orthorhombic BaNb4O6 in Cmmm, No. 65, Cl_O (4-fold site), 1 in 18 / HISS / electronic density of states near the Fermi level (within about 0.4 eV): 0.153 states/eV per atom